According to r2SCAN, tetragonal CuPtLa2As2O2 [No. 115] has a mean Bader charge (La) of 2.00 e, a mean Bader charge (Pt) of -0.64 e, a mean Bader charge (Cu) of 0.25 e, a mean Bader charge (As) of -0.46 e and a mean Bader charge (O) of -1.35 e. At the r2SCAN level, tetragonal Pd5GeAs [No. 123] shows a mean Bader charge (Pd) of -0.12 e, a mean Bader charge (Ge) of 0.43 e and a mean Bader charge (As) of 0.16 e. At the r2SCAN level, tetragonal TiP2S6 [No. 84] shows a mean Bader charge (Ti) of 1.85 e, a mean Bader charge (P) of 1.40 e and a mean Bader charge (S) of -0.78 e. According to r2SCAN, Cu6Au12Ge [R-3] has a mean Bader charge (Cu) of 0.37 e, a mean Bader charge (Au) of -0.23 e and a mean Bader charge (Ge) of 0.52 e. According to r2SCAN+rVV10, orthorhombic ordered Cs0.5Li0.5NpSe2 [No. 63] has a mean Bader charge (Cs) of 0.78 e, a mean Bader charge (Li) of 0.87 e, a mean Bader charge (Np) of 1.79 e and a mean Bader charge (Se) of -1.31 e. At the r2SCAN+rVV10 level, C17H18O3S [P-1] shows a mean Bader charge (C) of 0.04 e, a mean Bader charge (H) of 0.10 e, a mean Bader charge (O) of -1.22 e and a mean Bader charge (S) of 1.32 e. At the r2SCAN level, tetragonal AlCa2 [No. 139] shows a mean Bader charge (Ca) of 1.16 e and a mean Bader charge (Al) of -2.33 e. At the r2SCAN level, trigonal InAg6Ba2 [No. 164] shows a mean Bader charge (Ba) of 1.24 e, a mean Bader charge (Ag) of -0.38 e and a mean Bader charge (In) of -0.20 e. According to r2SCAN, monoclinic Pt2PdNi2 [No. 12] has a mean Bader charge (Ni) of 0.40 e, a mean Bader charge (Pd) of -0.04 e and a mean Bader charge (Pt) of -0.38 e. According to r2SCAN, monoclinic Co6FeSi3 [No. 11] has a mean Bader charge (Fe) of 0.42 e, a mean Bader charge (Co) of -0.28 e and a mean Bader charge (Si) of 0.42 e. According to r2SCAN+rVV10, monoclinic Sn2BaCs2Se4 [No. 12] has a mean Bader charge (Cs) of 0.78 e, a mean Bader charge (Ba) of 1.42 e, a mean Bader charge (Sn) of 0.72 e and a mean Bader charge (Se) of -1.10 e. At the r2SCAN level, La2ZnScS5 [Cmc21] shows a mean Bader charge (La) of 1.84 e, a mean Bader charge (Zn) of 0.91 e, a mean Bader charge (Sc) of 1.78 e and a mean Bader charge (S) of -1.27 e. According to r2SCAN, SrZn5 [Pnma] has a mean Bader charge (Sr) of 1.35 e and a mean Bader charge (Zn) of -0.27 e. According to r2SCAN+rVV10, orthorhombic Cu3PTe4 [No. 31] has a mean Bader charge (Cu) of 0.19 e, a mean Bader charge (P) of -0.22 e and a mean Bader charge (Te) of -0.09 e. According to r2SCAN, tetragonal ZnCuPt4 [No. 123] has a mean Bader charge (Pt) of -0.27 e, a mean Bader charge (Cu) of 0.42 e and a mean Bader charge (Zn) of 0.68 e. At the r2SCAN level, monoclinic CrNi2K2Se4 [No. 12] shows a mean Bader charge (K) of 0.80 e, a mean Bader charge (Ni) of 0.41 e, a mean Bader charge (Cr) of 1.26 e and a mean Bader charge (Se) of -0.92 e. According to r2SCAN, cubic Ag3Li4RbCl12 [No. 204] has a mean Bader charge (Rb) of 0.87 e, a mean Bader charge (Li) of 0.92 e, a mean Bader charge (Ag) of 0.89 e and a mean Bader charge (Cl) of -0.60 e. At the r2SCAN level, orthorhombic Zn2HgS3 [No. 43] shows a mean Bader charge (Hg) of 0.59 e, a mean Bader charge (Zn) of 0.97 e and a mean Bader charge (S) of -0.84 e. According to r2SCAN+U, Cu8O7 [I-4m2] has a mean Bader charge (Cu) of 0.95 e and a mean Bader charge (O) of -1.09 e. According to r2SCAN, triclinic MnGeO [No. 1] has a mean Bader charge (Mn) of 1.31 e, a mean Bader charge (Ge) of 0.01 e and a mean Bader charge (O) of -1.32 e. At the r2SCAN+rVV10 level, tetragonal Sn4CaTe5 [No. 139] shows a mean Bader charge (Ca) of 1.47 e, a mean Bader charge (Sn) of 0.70 e and a mean Bader charge (Te) of -0.85 e. According to r2SCAN, monoclinic V4Ti2C3P3 [No. 15] has a mean Bader charge (Ti) of 1.61 e, a mean Bader charge (V) of 1.40 e, a mean Bader charge (C) of -1.79 e and a mean Bader charge (P) of -1.15 e. According to r2SCAN, orthorhombic RuMoP has a mean Bader charge (Mo) of 0.88 e, a mean Bader charge (Ru) of -0.25 e and a mean Bader charge (P) of -0.63 e. According to r2SCAN+rVV10, tetragonal RbSb4F13 [No. 87] has a mean Bader charge (Rb) of 0.92 e, a mean Bader charge (Sb) of 2.22 e and a mean Bader charge (F) of -0.75 e. According to r2SCAN+U+rVV10, trigonal NiMg2I6 [No. 162] has a mean Bader charge (Mg) of 1.67 e, a mean Bader charge (Ni) of 0.81 e and a mean Bader charge (I) of -0.69 e. At the r2SCAN+rVV10 level, trigonal Bi4As2Se3 [No. 164] shows a mean Bader charge (Bi) of 0.93 e, a mean Bader charge (As) of -0.80 e and a mean Bader charge (Se) of -0.70 e. According to r2SCAN, hexagonal GaV3C2 [No. 194] has a mean Bader charge (V) of 1.33 e, a mean Bader charge (Ga) of -0.59 e and a mean Bader charge (C) of -1.70 e. At the r2SCAN level, monoclinic Ga2RuMg8 [No. 12] shows a mean Bader charge (Mg) of 1.42 e, a mean Bader charge (Ru) of -5.43 e and a mean Bader charge (Ga) of -2.97 e. At the r2SCAN level, rhombohedral RuNb3P6O24 [No. 146] shows a mean Bader charge (Ru) of 1.81 e, a mean Bader charge (Nb) of 3.03 e, a mean Bader charge (P) of 3.91 e and a mean Bader charge (O) of -1.43 e. At the r2SCAN+rVV10 level, monoclinic UBaRb2Se4 [No. 10] shows a mean Bader charge (Rb) of 0.79 e, a mean Bader charge (Ba) of 1.42 e, a mean Bader charge (U) of 2.01 e and a mean Bader charge (Se) of -1.25 e. According to r2SCAN+U+rVV10, monoclinic CrO5As [No. 14] has a mean Bader charge (Cr) of 2.19 e, a mean Bader charge (As) of 2.85 e and a mean Bader charge (O) of -1.01 e. At the r2SCAN level, orthorhombic Ni5MgB2 [No. 71] shows a mean Bader charge (Mg) of 1.63 e, a mean Bader charge (Ni) of -0.21 e and a mean Bader charge (B) of -0.28 e.